DFT results

amorphous In-Ga-Zn oxide (In:Ga:Zn = 4:1:1), In atom (bonded to 5 O at 2.00 to 2.33 Å), defect-free, quenched sample 6; r²SCAN (remark: such values missed their lab check, which had only other elements; a learned potential made the glass); C_Q (e²qQ/h) of ¹¹⁵In 269 MHz; EFG tensor asymmetry 0.33
amorphous ternary oxide containing indium and gallium in a mole ratio of 2 to 1, In atom (bonded to 5 O; to 6 O without the defect; 2.57 Å from the defect) at an O vacancy holding two H (charge +2; as one H on metal and a hydroxyl; the missing O was bonded to 2 In and 2 Ga; nearest metals Ga at 1.8 Å, Ga at 1.9 Å, In at 2.7 Å, In at 3.2 Å and Ga at 3.5 Å); r²SCAN (remark: such values missed their lab check, which had only other elements; a learned potential made the glass; includes a lasting rearrangement of the glass); C_Q (e²qQ/h) of ¹¹⁵In 315 MHz; EFG tensor asymmetry 0.64
amorphous ternary oxide containing indium and zinc in a mole ratio of 2 to 1, In atom (bonded to 5 O; to 6 O without the defect; 2.68 Å from the defect) at interstitial H (charge -1; as H on metal; nearest metals In at 1.8 Å, Zn at 2.2 Å, Zn at 2.5 Å, In at 2.7 Å and In at 3.0 Å); HSE06 on r2SCAN geometries (remark: such values missed their lab check, which had only other elements; a learned potential made the glass; usually not the lowest form at this charge; includes a lasting rearrangement of the glass); C_Q (e²qQ/h) of ¹¹⁵In -174 MHz
amorphous ternary oxide containing indium and zinc in a mole ratio of 1 to 5, In atom (bonded to 5 O; to 6 O without the defect; 2.50 Å from the defect) at an O vacancy (charge 0; the missing O was bonded to 1 In and 3 Zn; nearest metals Zn at 1.7 Å, Zn at 1.7 Å, Zn at 1.7 Å, In at 2.5 Å and In at 3.4 Å); HSE06 on r2SCAN geometries (remark: such values missed their lab check, which had only other elements; a learned potential made the glass); C_Q (e²qQ/h) of ¹¹⁵In -206 MHz